Calculated properties

Compound  Theory  Remark  Internal O-H bond length of the adsorbate [Å]
W(OH)F₄/t-WSi₂(112) (Si-terminated)  rev-vdW-DF2  some starts fell apart, so it may be short-lived  0.98
CHCH2OH adsorbed on Co(0001)  rev-vdW-DF2  -  0.98